{"compound": "AlBN₂", "space_group": "No. 156", "system": "(112̄0)-oriented surface, 8.6 Å thick film", "method": "PW91", "theoretical VBM–CBM gap [eV]": 2.75}
{"compound": "RuNiGaAl", "space_group": "No. 99", "system": "(110)-oriented surface, 8.4 Å thick film", "method": "PBE", "mean density of states in a window of roughly ±0.2 eV centred on E_F [states/eV per atom]": 0.541}
{"compound": "ScBi₂SbTe₆", "space_group": "No. 8", "system": "two-dimensional crystal, 1 ML", "method": "HSE06", "remark": "doubtful", "ionisation energy [eV]": 5.30}
{"compound": "Zn₃S₂Se", "space_group": "No. 156", "system": "(112̄0)-oriented surface, 7.7 Å thick film", "method": "HSE06", "theoretical minimum vertical band gap [eV]": 3.460}
{"compound": "alpha-quartz germanium dioxide", "space_group": "No. 154", "system": "aluminum-on-germanium substitution (Al_Ge), doped with 11.1% aluminum", "method": "PBEsol", "net spin magnetic moment per cell [μB]": 1, "highest spin magnetic moment among all atomic sites [μB]": 0.141}
{"compound": "Cd₄ZnS₃Se₂", "space_group": "No. 44", "method": "PET-OMAD-S (machine-learned potential)", "wavenumber of the lowest-lying optical phonon at the Brillouin zone centre (negative if imaginary) [1/cm]": 34.99}
{"compound": "Ga2Al3P2As3", "space_group": "Cm", "system": "(010) surface, 7.9 Å film", "method": "SCAN", "CBM depth below vacuum [eV]": 4.21}
{"compound": "Ga3AlN4", "space_group": "P3m1", "system": "(11-20) surface, 4.7 Å film", "method": "PBE0@PBE", "CBM depth below vacuum [eV]": 3.33}